Computed values

Task: estimate the PBEsol result for the (100) surface of BaAl4 (I4/mmm) (11.3 Å film).
Answer: surface formation energy 0.89 J m-2

Task: estimate the PBE result for Ta3CN2(010) (No. 40) (4.5 Å slab).
Answer: surface formation energy 3.39 J m-2

Q: What does LDA give for ordered Cd0.5Zn0.5Se(010) (No. 26) (14.4 Å slab)?
A: The surface formation energy is 0.43 J m-2.

Q: What does EAM (force field) give for the (110) surface plane of V (vanadium) (No. 229) (16.7 Å slab)?
A: The surface formation energy is 2.12 J m-2.
In the lab, V (bcc, Im-3m) shows a mean surface energy of 2.5 J/m².

Task: estimate the SevenNet-0 (machine-learned potential) result for SrGeTeS6(11-20) (No. 149) (12.7 Å slab) (remark: doubtful: the cells may differ in a second way, such as a distortion that only some of them made, so their differences needn't come from the stated change).
Answer: surface formation energy -0.43 J m-2

Q: What does PBE give for Sn4CuAu3(100) (No. 12) (16.5 Å slab)?
A: The surface formation energy is 0.77 J m-2.

Task: estimate the PBEsol result for WZrC2(11-20) (No. 187) (6.2 Å slab).
Answer: surface formation energy 3.51 J m-2

Q: What does LAK give for SnPbS2(10-10) (No. 166) (4.8 Å slab) (remark: doubtful: it includes the strain energy of another functional's geometry)?
A: The surface formation energy is 0.13 J m-2.

Task: estimate the PBEsol result for Co3Fe2(001) (No. 139) (7.1 Å slab) (remark: doubtful: it includes the strain energy of another functional's geometry).
Answer: surface formation energy 2.78 J m-2

Task: estimate the PBE result for the (11-20) surface of Ga2AsSb (P3m1) (6.3 Å film).
Answer: surface formation energy 0.41 J m-2

Task: estimate the PET-OMat-S (machine-learned potential) result for the (110) surface plane of MgV2O6 (magnesium metavanadate) (No. 12) (9.8 Å slab).
Answer: surface formation energy 0.51 J m-2

Q: What does LDA give for MoW2Nb3(11-20) (No. 156) (6.8 Å slab) (remark: doubtful: it includes the strain energy of another functional's geometry)?
A: The surface formation energy is 3.12 J m-2.

Task: estimate the rev-vdW-DF2 result for the (10-11) surface of ilmenite-type LiNbO3 (R-3) (4.3 Å film) (remark: doubtful: it includes the strain energy of another functional's geometry).
Answer: surface formation energy 0.95 J m-2

Q: What does PBE give for chalcopyrite copper indium sulfide(110) (No. 122) (5.9 Å slab)?
A: The surface formation energy is 0.39 J m-2.

Q: What does PBEsol give for cesium hexaiodostannate(IV) double perovskite(111) (13.9 Å slab) (remark: doubtful: it includes the strain energy of another functional's geometry)?
A: The surface formation energy is 0.05 J m-2.

Task: estimate the PBEsol result for the (11-20) surface of CdGePAs (R3m) (6.1 Å film).
Answer: surface formation energy 0.40 J m-2

Task: estimate the MACE-MPA-0 (machine-learned potential) result for the (110) surface of Mn2IrGe (F-43m) (4.1 Å film).
Answer: surface formation energy 1.28 J m-2

Q: What does PBE give for FeMnLaGe2(100) (No. 119) (8.2 Å slab)?
A: The surface formation energy is 1.38 J m-2.

Task: estimate the rev-vdW-DF2 result for Zn3SO2(110) (No. 36) (10.2 Å slab) (remark: doubtful: it includes the strain energy of another functional's geometry).
Answer: surface formation energy 0.76 J m-2

Q: What does PBE give for the (110) surface plane of InSb (indium(III) antimonide) (9.4 Å slab)?
A: The surface formation energy is 0.35 J m-2.

Task: estimate the PET-OMat-S (machine-learned potential) result for ordered Ga0.4Al0.6Sb(010) (No. 8) (8.8 Å slab).
Answer: surface formation energy 0.51 J m-2

Task: estimate the SevenNet-l3i5 (machine-learned potential) result for Zn2ScTe3H(11-20) (No. 187) (3.9 Å slab).
Answer: surface formation energy -0.10 J m-2

Q: What does PBE give for the (0001) surface of Rh2O3 (R-3c) (9.4 Å film)?
A: The surface formation energy is 1.15 J m-2.

Task: estimate the PBE result for the (100) surface plane of ZnSiO3 (zinc metasilicate) (No. 12) (5.9 Å slab).
Answer: surface formation energy -0.45 J m-2

Task: estimate the PBEsol result for the (100) surface of α-TiO (C2/m) (16.7 Å film).
Answer: surface formation energy 2.29 J m-2

Q: What does PBEsol give for Ti2OS2(11-20) (No. 187) (6.7 Å slab)?
A: The surface formation energy is 1.09 J m-2.

Q: What does PET-OMAD-S+D3(BJ) (machine-learned potential) give for the (11-20) surface plane of alpha-alane (aluminium hydride) (4.5 Å slab)?
A: The surface formation energy is 0.91 J m-2.

Q: What does Stillinger-Weber (force field) give for zinc-blende mercuric selenide(110) (No. 216) (6.6 Å slab)?
A: The surface formation energy is 0.53 J m-2.

Task: estimate the PET-OMat-S (machine-learned potential) result for ordered Zr0.5Hf0.5C(10-10) (No. 166) (5.7 Å slab).
Answer: surface formation energy 3.40 J m-2

Q: What does optB88-vdW give for AuScGe(110) (No. 216) (4.4 Å slab) (remark: doubtful: it includes the strain energy of another functional's geometry)?
A: The surface formation energy is 1.45 J m-2.

Q: What does SevenNet-l3i5 (machine-learned potential) give for GaInPSb(11-20) (No. 160) (4.2 Å slab)?
A: The surface formation energy is 0.26 J m-2.

Task: estimate the r2SCAN result for Fe3Ge2(11-20) (No. 187) (3.9 Å slab) (remark: doubtful: it includes the strain energy of another functional's geometry).
Answer: surface formation energy 1.35 J m-2